Computed values

crystal; case; method; remark; adsorption energy before reaction (negative if bound) [eV]; reaction energy (from the separated reactants to the separated products) [eV]; reaction energy (from the separated reactants to the separated products, at the best site found) [eV]; reaction energy (from the separated reactants to the adsorbed products, before desorption) [eV]; desorption energy of the gaseous product [eV]
a-SiO2 at a surface coverage of 4.1 OH/nm²; reaction O-H* + SiMe4 → O-SiMe3* + CH4 (first ligand exchange), A_cell = 1.45 nm²; HSE06-D3(BJ)//r2SCAN+rVV10; "not checked against measurements; one patch of a glass that a learned potential made; the reference surface relaxed to a lower form"; -0.71; -1.52; -1.61; -1.79; 0.27